DFT results

Task: estimate the DFT (PBEsol) result for MnFePd6 (space group Fm-3m) (+3% (001) biaxial strain).
Answer: ρ_calc 10.74 g cm⁻³, mean NN distance 2.708 angstrom, shortest Pd–neighbor distance in the first coordination shell 2.708 angstrom, longest Pd bond length in the first coordination shell 2.800 angstrom and strain perpendicular to the (001) plane -3.920 %